Compound	Space group	Case	Functional	Remark	Result
gaseous MoCl(CO)⁻	-	quintet, anion of: carbonylchloromolybdenum	ωB97X-D3(BJ)	-	Hirshfeld charge on Mo 0.00 e; Hirshfeld charge on Cl -0.49 e; net Hirshfeld charge on coordinated CO -0.51 e; integrated spin density on the Mo atom (Hirshfeld partitioning) 3.82; integrated spin density on the Cl atom (Hirshfeld partitioning) 0.09; Hirshfeld spin population on the carbonyl ligand 0.09
α-AlF3(11-20)	-	reaction Al* + 3 F* + Sn(acac)2(g) → Al vacancy + AlF2(acac)(g) + SnF(acac)(g) at a top Al atom (originally bonded to 5 F), 1.39 nm² cell	rev-vdW-DF2//r²SCAN+rVV10	r2SCAN+rVV10 missed its lab check on which materials etch	overall reaction energy per removed atom 2.22 eV
free-standing (01-11) film of 6 cation layers cut from hexagonal (P-3m1) La2O3	-	hkl relative to a 3.9 Å × 3.9 Å × 6.1 Å cell, unpassivated	r²SCAN+rVV10	not checked against measurements; the k-mesh can miss a band edge	χ (bulk CBM, two-surface average) 1.01 eV
Fe	Im$\bar{3}$m, No. 229	sheared along [1$\bar{1}$1] on (110), cell otherwise free to relax	DFT (PBEsol)	-	shortest Fe–Fe bond length at peak stress among bonds present in the unstrained crystal 2.38 angstrom; d$_{max}$(Fe–Fe) at peak stress over the neighbour pairs of the undeformed lattice 3.07 angstrom
Ba5Al5Pb	P-6m2	r2SCAN structure	LAK	-	resistivity–mean free path product for transport along a, constant-λ approximation 45.3 ×10⁻¹⁶ Ω m²; resistivity–mean free path product for transport along c, constant-λ approximation 56.0 ×10⁻¹⁶ Ω m²; product of bulk resistivity and electron mean free path ρ$_{0λ}$ (constant λ, conductivity averaged over directions) 48.4 ×10⁻¹⁶ Ω m²
the reaction TiF* → Ti* + F* on N/Ti-terminated TiN(100)	-	-	r²SCAN+rVV10//rev-vdW-DF2	the same calculation in rev-vdW-DF2 missed its lab check	barrier height from the adsorbed reactant to the transition state 1.23 eV
alpha-Al2O3	R-3c	Ge on Al's site next to a vacancy of Al, charge 0, spin 1, about C1 symmetry, nucleus: Al with 6 O at 1.82 to 2.00 Å, 1.93 Å from the atom with the most spin	HSE06 hybrid DFT	the ground state is unsure	e²qQ/h of ²⁷Al 3.36 MHz; η$_{Q}$ 0.58; atomic spin population (Voronoi partitioning) -0.006 electrons; s-orbital spin population in the atom's PAW sphere -0.003 electrons; local p-channel spin population (PAW-sphere projection) -0.004 electrons; d contribution to the site's PAW-sphere spin magnetisation -0.001 electrons
Ir(111) with 3.9 F per nm² on its terrace	-	etch step *IrF4 + *F → IrF5(g) (the Ir is an adatom, and takes F from the terrace), 1.02 nm² cell	transition-state theory on RPBE//r²SCAN+rVV10	not checked against measurements; the products lie above the transition state	base-10 logarithm of the rate constant over the barrier, in s⁻¹, at 25 °C 2.7; base-10 logarithm of the rate constant over the barrier, in s⁻¹, at 250 °C 7.2; base-10 logarithm of the rate constant over the barrier, in s⁻¹, at 600 °C 9.6